DFT results

According to PBE, tetragonal Li2ZnOSe (No. 123) (remark: doubtful: the gap is so narrow that the bands may be inverted) has a reciprocal of the direction-averaged inverse hole effective mass of 0.323 mₑ.
At the r²SCAN level, monoclinic YGaAl2N4 (No. 12) (uniaxial strain ∥ [100]: +0.5%) (remark: doubtful) shows a reciprocal of the direction-averaged inverse hole effective mass of 0.489 mₑ.
At the PBE level, β-Si3N4 (uniaxial [1-100] strain of +3.6%, laterally clamped) shows a reciprocal of the direction-averaged inverse hole effective mass of 1.124 mₑ, an energy relative to the unstrained structure of 16.79 meV/atom and a σ (uniaxial, tension positive) of 14.00 GPa.
According to PBE, rhombohedral BiIn2GaO6 (No. 146) has a reciprocal of the direction-averaged inverse hole effective mass of 2.679 mₑ.
According to PBE, rhombohedral ordered In0.5Al0.5ScO3 (No. 146) (+1% biaxial strain parallel to (0001)) has a reciprocal of the direction-averaged inverse hole effective mass of 1.429 mₑ.
At the PBE+D3(BJ) level, orthorhombic B2NP (No. 25) shows a reciprocal of the direction-averaged inverse hole effective mass of 0.538 mₑ.
At the r²SCAN level, GeCSi2O8 (P3) (at 15 GPa) shows a reciprocal of the direction-averaged inverse hole effective mass of 1.708 mₑ.
According to r²SCAN, tetragonal SrAl2HfO6 (No. 123) (remark: doubtful) has a reciprocal of the direction-averaged inverse hole effective mass of 0.860 mₑ.
According to LDA, trigonal Mg6S5Se (No. 156) (+2% biaxial strain parallel to (10-10)) has a reciprocal of the direction-averaged inverse hole effective mass of 0.609 mₑ.
At the PBE level, monoclinic Na5LiF6 (No. 12) (remark: doubtful) shows a reciprocal of the direction-averaged inverse hole effective mass of 2.574 mₑ.
At the PBE+D3(BJ) level, hexagonal GaAl2BN4 (No. 187) shows a reciprocal of the direction-averaged inverse hole effective mass of 0.530 mₑ.
According to PBEsol, monoclinic ordered Ge0.25Si0.75O2 (No. 12) has a reciprocal of the direction-averaged inverse hole effective mass of 1.257 mₑ.
At the LDA level, orthorhombic GaInAlN3 (No. 44) shows a reciprocal of the direction-averaged inverse hole effective mass of 0.546 mₑ.
At the PBEsol level, rhombohedral ordered K0.5Na2Li0.5Sb (No. 166) shows a reciprocal of the direction-averaged inverse hole effective mass of 0.419 mₑ.
According to optB88-vdW, YScIn2N4 (Pmm2) (+1.6% uniaxial strain along [100], other dimensions held) has a reciprocal of the direction-averaged inverse hole effective mass of 0.723 mₑ, an energy relative to the unstrained structure of 3.379 meV/atom and a σ (uniaxial, tension positive) of 5.051 GPa.
At the PBEsol level, ScAl3O6 (R3) (remark: doubtful) shows a reciprocal of the direction-averaged inverse hole effective mass of 1.055 mₑ.